Simulation summary

r²SCAN+rVV10 gives vacancy-compensated La-doped ZrO2 in the antipolar Pbca structure, 6.25% La on cation sites, 1.56% V_O on O sites (coherent with the (001) plane of the polar phase at -3% biaxial strain, in its own most stable orientation, one SQS supercell (Zr30La2O63)) an average AIM (Bader) charge of La of 2.13 e, an average AIM (Bader) charge of Zr of 2.68 e and an average AIM (Bader) charge of O of -1.34 e.

r²SCAN+rVV10 predicts that lanthanum and tantalum co-doped Hf0.5Zr0.5O2, antipolar orthorhombic phase (Pbca), at 6.25% and 6.25% of cation sites, respectively (coherent with the (001) plane of the polar phase at +2% biaxial strain, in its own most stable orientation, one SQS supercell (Hf14Zr14La2Ta2O64)) has an average AIM (Bader) charge of La of 2.15 e, an average AIM (Bader) charge of Hf of 2.73 e, an average AIM (Bader) charge of Zr of 2.69 e, an average AIM (Bader) charge of Ta of 3.03 e and an average AIM (Bader) charge of O of -1.35 e.